Calculated properties

Within a mean-field microkinetic model on RPBE//rev-vdW-DF2 (worse than guessing on published processes), Mo growth on Mo(321) by thermal ALD, half-cycle A: MoOCl4, half-cycle B: Si2H6 (doses: 10 Pa for 2 s then 100 Pa for 10 s, with 5 s purges) (remark: this model missed its lab check; every site acts as a step edge in the model; saturation is unsure, as dense layers rebuild the surface; etching; that may be false, as this functional puts deposition too far uphill; etching may be this functional's error) is found to have a net Mo deposition per ALD cycle at 400 °C of -32000 atoms/nm².
The reaction OH* + triazole → C2H2N3* + H2O (triazole = 1,2,4-triazole) on a-HfO2 slab with 6.7 surface OH per nm² (lateral cell area 1.19 nm², under 10 Pa of gas) was studied in transition-state theory on HSE06-D3(BJ)//r2SCAN+rVV10 (remark: r2SCAN+rVV10 missed its lab check on sticking probabilities; a lower path may exist; one patch of a glass that a learned potential made), where its log10(r_net / s⁻¹) per site at 150 °C, competing reactions neglected equals 2.8, its log10(r_net / s⁻¹) per site at 250 °C, competing reactions neglected equals 4.4, its log10(r_net / s⁻¹) per site at 350 °C, competing reactions neglected equals 4.4 and its log10(r_net / s⁻¹) per site at 450 °C, competing reactions neglected equals 4.3.
Within DFT (r2SCAN), an In atom (neighbours O at 2.07, 2.13, 2.15, 2.16, 2.24 and 2.37 Å; nearest metal Zn at 2.94 Å; 2.81 Å from the defect) at interstitial H (charge +1; as a hydroxyl; nearest metals In at 2.5 Å, In at 2.6 Å, In at 2.8 Å, Ga at 3.1 Å and In at 3.1 Å) in amorphous oxide with a metal composition of In:Ga:Zn = 4:1:1 (remark: such values missed their lab check, which had only other elements; a learned potential made the glass) is found to have a QCC C_Q for In-115 of 232 MHz and an EFG asymmetry parameter η of 0.74.
Within RPBE, the CsCl-type RhAl(110) / 4 atomic planes of rock-salt TiN(001) / CsCl-type RhAl(110) junction (stack listed bottom to top, 7:10:7 surface unit cells, maximum strain 1%, twist between close-packed rows of successive crystals 9° then 9°) (remark: the same calculation in r2SCAN missed its lab check; an idealized interface) is found to have a work of adhesion between TiN and upper RhAl of 0.86 J/m².
Within PBEsol ΔSCF on r2SCAN geometries, a Hf atom (bonded to 7 O at 2.07 to 2.38 Å and 1 F at 2.61 Å; bonded to the added F; 3.4 Å into the amorphous HfO2 from the electrode's outer plane) at F on O's site (1.9 Å into the amorphous HfO2 from the electrode's outer plane) in a stack of amorphous HfO2 between TiN(001) electrodes with 5.2 more O per nm² (remark: atoms' shifts narrowly missed their lab check; one small model of the interface; the stack has a lower, rebuilt form; the oxide's binding energies are probably too high) is found to have a Fermi-referenced Hf 4f binding energy of the solid minus the vacuum-referenced value for HfF4 gas of -8.13 eV.
SiGe (F-43m) with In on 3.7% of the Ge sites (8.7×10²⁰ cm⁻³) (ordered alloy, periodic array of neutral dopants, at the undoped r2SCAN lattice, no spin-orbit coupling) was studied in TASK on r2SCAN geometries (remark: not checked against measurements), where its E_VBM − EF (pristine host, rigid bands, equal hole concentration) equals 0.364 eV and its density of states at the Fermi energy for a rigid-band model of the pristine host with equal hole density equals 3.9e+21 per eV per cm³.
Within PBE0-D3(BJ), gaseous Li(allyl) is found to have a shortest Li–C bond distance between the central atom and a ligand of 2.020 Å, a longest Li–C coordination distance at the Li center of 2.067 Å, a partial charge on the central Li from IAO population analysis of 0.92 e and a QTAIM atomic charge q(Li) at the central atom of 0.88 e.
Within r2SCAN on r2SCAN+rVV10 geometries, the reaction Si-O + H2O → Si-OH + H-O of one molecule with one Si-O bond in organosilicate glass (SiCOH) with two methyl groups to three Si (modelled as Si27C18O45H54) (at the bond with the lowest transition state found) (remark: barely checked against measurements; the glass is a bond-switching model; probably about 0.2 eV too low, to judge by coupled cluster on molecules) is found to have an activation energy Ea from the lowest-energy pre-reaction state at the bond of 1.34 eV.
The carbon interstitial in β-trisilicon tetranitride in P63/m, hexagonal (charge +3, spin 1/2, about Cs symmetry, nucleus: N with 1 C at 1.41 Å and 2 Si at 1.73 Å, 1.41 Å from the atom with the most spin) was studied in hybrid DFT (HSE06), where its isotropic hyperfine parameter A_iso of ¹⁴N equals 16.9 MHz, its ¹⁴N anisotropic hyperfine constant b (A∥ = a + 2b) equals 7.69 MHz, its ¹⁴N nuclear quadrupole coupling constant equals 2.35 MHz, its EFG asymmetry parameter η equals 0.81, its net unpaired spin inside the atomic Voronoi polyhedron equals 0.139 electrons and its Ns↑ − Ns↓ in the atom's PAW sphere equals 0.007 electrons.
amorphous SiO2 with one added Sr atom (Fermi level at the middle of the band gap) was studied in DD-PBE0 on r2SCAN geometries (remark: not checked against measurements; a learned potential made the glass), where its lowest-energy charge state equals 2 e.
LuRu3B2 (lutetium ruthenium boride) in P6/mmm, hexagonal (after r2SCAN structural relaxation) was studied in PBEsol + Boltzmann transport with a constant relaxation time (remark: the same calculation in r2SCAN missed its lab check on Hall coefficients for a constant mean free path), where its ordinary low-field Hall coefficient RH for B ∥ a at 295 K (negative for electrons) equals 1.82 ×10⁻¹⁰ m³/C, its initial slope dρ_H/dB of the ordinary Hall resistivity at 295 K for B ∥ c (negative if electron-like) equals 3.12 ×10⁻¹⁰ m³/C and its direction-averaged ordinary low-field Hall coefficient RH at 295 K (negative for electrons) equals 2.25 ×10⁻¹⁰ m³/C.
wurtzite AlN doped with 8.33% Sc on the cation sites ((0001) film, biaxial strain ε = 0%, one quasi-random cation arrangement in an Al44Sc4N48 cell) was studied in DFT-LDA (remark: the same calculation in r2SCAN+rVV10 missed its lab check), where its in-plane optical dielectric constant (perpendicular to c) equals 4.68 and its high-frequency relative permittivity ε∞ along c equals 4.92.
Within DFT (r2SCAN), the chromium interstitial in low quartz (silicon dioxide) is found to have a Cr–O nearest-neighbour bond length for charge +3 of 1.96 Å, a Cr–O nearest-neighbour bond length for charge +2 of 2.00 Å, a Cr–O nearest-neighbour bond length for charge +1 of 2.07 Å, a Cr–O nearest-neighbour bond length for charge 0 of 1.96 Å and a Cr–O nearest-neighbour bond length for charge -2 of 2.00 Å.
Within transition-state theory on rev-vdW-DF2//r2SCAN+rVV10, the reaction [C2H5O]* + HfCp(NMe2)3 → NMe2* + [C2H5O]Hf(C5H5)(NMe2)2 (HfCp(NMe2)3 = (cyclopentadienyl)tris(dimethylamido)hafnium) at a full inhibitor layer of ethanol (bound by EtOH → C2H5O* + ½ H2; 6.7 per nm²), less one molecule per cell, on bare tungsten(110) (lateral cell area 1.48 nm², under 10 Pa of gas) (remark: not checked against measurements; a structure isn't fully relaxed; from a constrained structure, not a true saddle; its electronic state is in doubt; the reference layer relaxed to a lower form; with estimated vibrations) is found to have a log10 of the surface reaction rate constant relative to the adsorbed state, k in s⁻¹, T = 250 °C of -31.1.
Within DFT (r2SCAN), wurtzite GaN with B on 4.17% of the cation sites ((0001) film at -1% biaxial strain, one quasi-random Ga46B2N48 cell, single domain) (remark: not checked against measurements) is found to have a stiffness coefficient C11 of 389 GPa, a stiffness coefficient C12 of 149 GPa, a stiffness coefficient C13 of 101 GPa, a stiffness coefficient C33 of 429 GPa and a stiffness coefficient C44 of 99 GPa.
Within HSE06-D3(BJ)//r2SCAN+rVV10, the reaction [C5H7O2]* + Ru(EtCp)2 → EtCp* + [C5H7O2]Ru(EtCp)* (Ru(EtCp)2 = bis(ethylcyclopentadienyl)ruthenium) at a full inhibitor layer of acetylacetone (enol) (bound by Hacac + OH* → C5H7O2* + H2O; 3.1 per nm²), less one molecule per cell, on a-Ta2O5 slab with 4.7 surface OH per nm² (1.27 nm² supercell) (remark: not checked against measurements; one patch of a glass that a learned potential made; the slab has a lower form) is found to have a reaction energy to the adsorbed products, relative to the separated reactants of 2.02 eV.
A Zn atom (bonded to 4 O; 2.77 Å from the defect) at interstitial H (charge +1; as a hydroxyl; nearest metals Ga at 2.4 Å, Zn at 2.5 Å, Zn at 2.8 Å, Zn at 2.9 Å and Zn at 2.9 Å) in amorphous In-Ga-Zn oxide (In:Ga:Zn = 1:3:2) was studied in HSE06 on r2SCAN geometries (remark: such values missed their lab check; a learned potential made the glass), where its ⁶⁷Zn quadrupole coupling constant (C_Q) equals 25.4 MHz.
Within DFT (r2SCAN), interstitial W in α-Al2O3 in R-3c is found to have a Q_Bader(W), q = +6 of 3.12 e, a Q_Bader(W), q = +2 of 1.11 e, a Q_Bader(W), q = +1 of 0.52 e, a Q_Bader(W), q = 0 of -0.07 e and a Q_Bader(W), q = -2 of -1.29 e.
Within RPBE, a platinum substitutional in face-centered cubic iridium (remark: the same calculation in PBEsol missed its lab check) is found to have a triply degenerate eigenvalue of the elastic dipole tensor (> 0 for dilatation of the crystal) of 2.4 eV.
Within HSE06 on r2SCAN+rVV10 geometries, polar orthorhombic (Pca21) ZrO2 with In on 6.25% of the cation sites and Ta on 6.25% of the cation sites (stress-free, one quasi-random Zr28In2Ta2O64 cell, uniform polarization reversal with oxygen crossing the cation planes, through Pbcm) (remark: not checked against measurements) is found to have a polarization switching barrier of 159.8 meV per formula unit.
the Cl-loss channel forming HfF2⁻ in DEA to gaseous HfF2Cl was studied in B2GP-PLYP-D3(BJ)//ωB97X-D3(BJ) (remark: not checked against measurements), where its minimum energy thermochemically required for the reaction at 0 K equals 4.27 eV.
An ordered monolayer of the phosphonic acid C2H7O3P (R-PO(OH)2 → RPO3H* + H*, R = ethyl, H* on a surface anion) on bare monoclinic ZrO2(-111) was studied in rev-vdW-DF2 (remark: this kind of calculation missed its lab check; at one density or more, a proton has passed between the heads, so the equation gives their average form; at one density or more, protons moved, so the layer isn't quite the equation's product), where its packing density with the lower energy per molecule (2.25 vs. 4.51) equals 2.25 molecules/nm².
the aqueous cleavage of the Si-O bond of Si(OH)3-OSO2OH (a cluster model of SiO2 in sulfuric acid) by H3PO4 (3 further explicit waters, etchant at 1 mol/L, an alternative to the lowest path found, associative path) was studied in PBE0-D3(BJ)/SMD//B3LYP-D4 (remark: this method missed its lab check), where its Gibbs free energy barrier at 25 °C (largest rise from the reactants or any preceding minimum) equals 47.1 kJ/mol.
the gas-phase reaction TiEt(NMe2)3 → Ti(NMe2)3 + Et was studied in CCSD(T)//PBE0-D3(BJ), where its bond dissociation enthalpy (BDE) at 298 K equals 265.2 kJ/mol.
the aqueous conversion of [Al(HO2)3(H2O)3] (octahedral, singlet, ligand bound by 3 O, protonated at O ×3) to [Al(HO2)3(H2O)2] (trigonal bipyramidal, singlet, ligand bound by 3 O, protonated at O ×3) (balanced by liquid water; ligand, in any protonation state: peroxide) was studied in ωB97M-V/SMD//B3LYP-D4 with no outer waters (remark: not checked against measurements), where its standard Gibbs energy difference (products − reactants) at 25 °C equals -5.3 kJ/mol.
Within DFT (r2SCAN), the Σ83(735) STGB with tilt axis [11-2] in fcc Au (remark: not checked against measurements) is found to have a W_sep of 1.64 J/m².
A Si atom (bonded to N and 3 C) of intact adsorbed trimethyl(pyrrolidino)silane on 0.25 ML O(hcp)/Ru(0001)-(2×2) (adsorbed at a surface density of 0.99 × 10¹⁴ per cm²) was studied in PBEsol ΔSCF on r2SCAN+rVV10 geometries (remark: not checked against measurements; the hole is probably overscreened in this small cell), where its core-level Si 2p3/2 binding-energy shift (relative to Si bonded to N and 3 C in gaseous SiMe3(NC4H8), after adding the adsorbate-free surface's work function) equals 0.06 eV.
The carbon interstitial paired with a gallium substitutional in c-elemental silicon (μ_tot(q = +1) = 0 μB, μ_tot(q = 0) = 1 μB, q = 0 in a metastable atomic configuration) was studied in DD-r2SCAN (remark: it has rearranged away from the named sites; such values missed their lab check), where its vertical defect-to-conduction-band transition energy, initial charge 0 equals 0.78 eV and its vertical transition energy for radiative hole capture, initial charge state 0 equals 0.37 eV.
Within r2SCAN + spin-orbit coupling, LuNi4B in P6/mmm (remark: not checked against measurements) is found to have an electron-phonon coupling parameter of 0.240, a transport electron-phonon coupling constant λtr along a of 0.226, a λtr along the c axis of 0.243 and a logarithmic mean phonon energy, ω_log of 18.1 meV.
Tetrakis(dimethylamido)hafnium adsorbed on a full inhibitor layer of trimethoxy(propyl)silane (bound by Si(nPr)(OMe)3 → SiC5H13O2* + CH3O*; 1.3 per nm²), less one molecule per cell, on bare TiSi2 (C54) (001) (1.57 nm² supercell) was studied in r2SCAN+rVV10 (remark: not checked against measurements; the slab has a lower form), where its adsorption energy of the intact molecule, negative when bound equals -3.47 eV.
Within r2SCAN with HSE06 band edges, interstitial Mg in bixbyite In2O3 in Ia-3 (in the growth that favours it most, with chemical potentials relative to the elements of -2.87 eV for Mg) (remark: a lower state may be missing; not checked against measurements) is found to have a formation energy in the +2 charge state with the Fermi level at the valence band maximum of -2.97 eV and a formation energy with the Fermi level at midgap of -0.37 eV.
The reaction Mo(CO)5* + H2 → Mo(CO)5(H2) (which leaves the surface) on amorphous MoO3 with 4.1 OH per nm² (a model of molybdenum's native oxide), carrying the product of Mo(CO)6 → Mo(CO)5* + CO (1.46 nm² supercell) was studied in r2SCAN+rVV10 (remark: not checked against measurements; one patch of a glass that a learned potential made; the precursor's own reaction is doubtful), where its reaction energy to the fully separated products, referenced to the separated reactants equals 0.77 eV.